DFT results

According to hybrid DFT (HSE06), C17H15BrN2O3 (P-1) has a calculated minimum vertical gap between the valence and conduction bands of 4.60 eV and a calculated E_g (with SOC) of 4.57 eV.
According to DFT (r2SCAN), FeAgZn2 (P4/mmm) has a R(450 nm) of 53 %, a R(550 nm) of 66 %, a R(633 nm) of 62 % and a R(650 nm) of 61 %.
According to r2SCAN+rVV10, K2LiGdCl6 (Fm-3m) has a Li–Cl nearest-neighbor distance of 2.49 Å, a Gd–Cl nearest-neighbor distance of 2.63 Å and a K–Cl nearest-neighbor distance of 3.62 Å.
At the DFT (r2SCAN) level, Ca3Rh2Zn (R-3c) shows a ρλ along the worst axis of 43.4 ×10⁻¹⁶ Ω m².
At the DFT (r2SCAN) level, Sc3Se (Pnma) shows an electron population outside the atomic regions per formula unit of 0.30.
At the DFT (r2SCAN) level, Cs2CuAl3F12 (R-3m) shows a Cu NQCC (absolute value) of 3.04 MHz, a frequency of the uppermost Cu NQR line of 1.52 MHz, a principal component of the electric field gradient at the aluminum site of -2.60 ×10²¹ V/m², an electric field gradient asymmetry η at the aluminum nucleus of 0.04, an Al NQCC (absolute value) of 9.22 MHz and a frequency of the uppermost Al NQR line of 2.77 MHz.
At the r2SCAN+U level, CsNi2F6 (Fd-3m) shows an average Bader charge of Cs of 0.95 e, an average Bader charge of Ni of 1.63 e and an average Bader charge of F of -0.70 e.
At the DFT (r2SCAN) level, NbPd6Cu5 (Cmmm) shows a mean atomic volume of 13.7 Å3/atom.